First-principles data

r2SCAN gives ScIn(BO3)2 (R-3) an energy offset between the first and second valence bands of 0.28 eV.
r2SCAN predicts that Yb2TcH6 (Fm-3m) has an electronic density of states N(EF) with SO coupling of 1.21 per eV per atom.